r2SCAN run on Fe3TiO6 (R3) finished: largest atomic moment = 3.71 μB, magnetisation = 0.46 T, lead of parallel spins over the best other order = -143.8 meV per magnetic atom
r2SCAN run on Tl7Fe2O2Cl8 (I4/mmm) finished: largest atomic moment = 3.53 μB, magnetisation = 0.00 T, size of the spin polarisation at Fermi level = 0.0 %
HSE06 run on CoAsO4 (P3_121) finished: largest atomic moment = 2.98 μB, magnetisation = 0.17 T, lead of parallel spins over the best other order = -3 meV per magnetic atom
r2SCAN run on Mn3Fe2Ta2O12 (P1) finished: largest atomic moment = 3.85 μB, magnetisation = 0.00 T, lead of parallel spins over the best other order = -135 meV per magnetic atom